monoclinic InGa2P2Sb (space group No. 8), neutral antisite Sb on the In sublattice (Sb_In), relative to the pure elements, supercell of 36 atoms; HSE06 (remark: doubtful: it includes the strain energy of another functional's geometry); defect formation enthalpy ΔHf 2.3 eV
tetragonal tribarium silicate (space group No. 140), Ge incorporated on the O sublattice (Ge_O) (next to 6 Ba), 1/20 substitution; PBEsol; net magnetic moment of the simulation cell (spin only) 2 μ_B; largest on-site spin moment 0.946 μ_B
Ag2WSe4, Nb incorporated on the W sublattice (Nb_W) in a sheet, 1/4 substitution; HSE06; workfunction 5.8 eV
hexagonal tantalum arsenide (space group No. 194), (10-10) surface, t_film = 8.7 Å; HSE06 (remark: doubtful: it includes the strain energy of another functional's geometry); surface energy per unit area 1.7 J/m2
monoclinic ordered Zr0.8Ti0.2C (space group No. 12), Hf incorporated on the Zr sublattice (Hf_Zr) (site 1 of 2), 1/12 substitution; PET-OMat-S (machine-learned potential); energy of substitution -0.2 eV
rhombohedral Zr2TiVC4 (space group No. 160), W incorporated on the vanadium sublattice (W_V), 1/4 substitution; r²SCAN+rVV10; electronic density of states near the Fermi level (within about 0.4 eV) 0.260 states/eV per atom
Bi2Sb2Se3Te3 (space group P2/m), sheet, 2 layers; r²SCAN+D3(BJ); energy of cleavage 0.3 J/m2
layered perovskite distrontium ruthenate, (001) surface, t_film = 6.3 Å; PBEsol+DMFT; largest local d moment surviving at long times in the paramagnet 0.965 μ_B; maximum equal-time d-shell moment 1.774 μ_B; quasiparticle mass renormalization 2.094
hexagonal cobalt (space group No. 191); HSE06 (remark: doubtful: the run may have ended in a false, metastable or unconverged electronic or spin state); magnetization M 2.0 Bohr magnetons per atom [experiment: Co (P63/mmc): saturation moment per atom 1.7 μB (bulk)]
CaMgP2Se6, neutral antisite Mg on the P sublattice (Mg_P) in a sheet, 30 atoms per supercell; PBEsol; thickness excluding van der Waals radii 3.650 Å; average nearest-neighbor outward relaxation at the defect site 0.321 Å; largest atomic shift in the host crystal 0.436 Å
trigonal Nb2CSe2 (space group No. 164), neutral Nb vacancy defect (Vac_Nb), relative to the pure elements, supercell of 35 atoms; r²SCAN+rVV10; defect formation enthalpy ΔHf 5.7 eV
β-sodium tetrahydroborate (space group No. 137), Ga incorporated on the B sublattice (Ga_B), 1/8 substitution; r2SCAN; unit cell dimension a 4.369 Å; unit-cell edge length c 5.839 Å; ⟨d⟩ from the doped site to its 4 NNs 1.563 Å; volume change per atom 5.800 %